First-principles data

- gaseous SiH3SiCl3: ωB97X-D3(BJ) electric dipole moment 1.57 D
- gaseous Mo(O)HBr3: PBE0-D3(BJ) molecular dipole moment 0.57 D, HOMO energy level -8.01 eV, calculated HOMO-LUMO separation 3.27 eV, zero point energy 37.0 kJ mol⁻¹, standard molar entropy at 298 K 395 J/(mol K), ω of the strongest IR band (harmonic) 303 cm-1
- gaseous Mo(NtBu)Br, name: bromo(tert-butylimido)molybdenum: ωB97M-V without VV10//ωB97X-D3(BJ) electric dipole moment 3.56 D
- gaseous ZrCpBr, name: bromo(cyclopentadienyl)zirconium: ωB97M-V without VV10//ωB97X-D3(BJ) electric dipole moment 3.69 D
- gaseous C6H20N4Si (SMILES CN(C)N[Si](C)(C)NN(C)C), from the crystal with space group P-1, 2 formula units per primitive cell: rev-vdW-DF2 electric dipole moment 0.70 D, lowest harmonic frequency 8 cm-1, Si-N bond length (avg.) 1.735 Å, Si-C bond length (avg.) 1.874 Å
- gaseous RuH(OH)(CO)3: ωB97X-D3(BJ) electric dipole moment 1.14 D
- gaseous Ru(OSiH2OSiH2OSiH2CH2CH3)Cp(CO)2: ωB97X-D3(BJ) electric dipole moment 4.55 D
- gaseous Si(NMe2)2(OH), name: bis(dimethylamido)(hydroxo)silicon: ωB97M-V without VV10//ωB97X-D3(BJ) electric dipole moment 0.81 D
- boron–rhenium neutral-atom pair in isolation, sign convention: + for a positive Re end, state: lowest found: scalar-relativistic r2SCAN dipole moment at a separation of 0.5 Å 1.64 D, dipole moment at a separation of 0.6 Å 2.14 D, dipole moment at a separation of 0.7 Å 2.59 D, dipole moment at a separation of 0.8 Å 2.91 D, dipole moment at a separation of 0.9 Å -1.18 D, dipole moment at a separation of 1 Å 1.48 D
- gaseous Ru(CH2CHCHCH2)(CO)2: ωB97X-D3(BJ) electric dipole moment 2.43 D
- gaseous ZnH(NH2), name: amidohydridozinc: ωB97M-V without VV10//ωB97X-D3(BJ) electric dipole moment 0.72 D
- gaseous Te(NH2)2, name: diamidotellurium: ωB97M-V without VV10//ωB97X-D3(BJ) electric dipole moment 2.05 D
- gaseous GaH3(C2H4), name: (ethylene)trihydridogallium: ωB97M-V without VV10//ωB97X-D3(BJ) electric dipole moment 2.36 D
- an isolated pair of neutral Mg and W atoms, lowest electronic state found, positive if the W end is positive: scalar-relativistic r2SCAN dipole moment at a separation of 1.2 Å -0.14 D, dipole moment at a separation of 1.3 Å -0.08 D, dipole moment at a separation of 1.4 Å -0.03 D, dipole moment at a separation of 1.5 Å -0.07 D, dipole moment at a separation of 1.6 Å -0.21 D, dipole moment at a separation of 1.8 Å 0.23 D
- an isolated pair of neutral Cu and Re atoms, lowest electronic state found, positive if the Re end is positive: scalar-relativistic r2SCAN dipole moment at a separation of 1.4 Å 1.04 D, dipole moment at a separation of 1.5 Å 1.78 D, dipole moment at a separation of 1.6 Å 1.42 D, dipole moment at a separation of 1.8 Å 0.85 D, dipole moment at a separation of 2 Å 1.04 D, dipole moment at a separation of 2.2 Å 1.23 D
- gaseous [BCl2(SH)]2: PBE0-D3(BJ) molecular dipole moment 2.21 D, HOMO energy level -8.62 eV, calculated HOMO-LUMO separation 7.32 eV, zero point energy 92.1 kJ mol⁻¹, standard molar entropy at 298 K 418 J/(mol K), ω of the strongest IR band (harmonic) 700 cm-1